| formula | symmetry | system | theory | remark | calculated minimum direct energy gap [eV] |
|---|---|---|---|---|---|
| GaInZnSe$_{3}$Te | P1 | under uniaxial strain of +2.4% in the [100] direction, other dimensions fixed | PBEsol+D3 | - | 0.969 |
| Ga$_{2}$Ca$_{5}$As$_{4}$ | Cmce | - | HSE06 | doubtful | 0.302 |
| Al$_{2}$AuCuSe$_{4}$ | I-4 | at 1 GPa | r2SCAN | - | 1.127 |
| GaBN$_{2}$ | P3m1 | +2% (0001) biaxial strain, out-of-plane dimension fixed | WC | - | 3.250 |